Simulation summary

Task: estimate the r2SCAN+rVV10 result for the CF$_2$ adsorption complex on clean Au(111) (coverage 0.86 per nm², intact) (remark: the real surface's reconstruction is left out).
Answer: shortest bond from adsorbate C to surface Au 2.13 Å and largest adsorption-induced change in C-F bond length 0.027 Å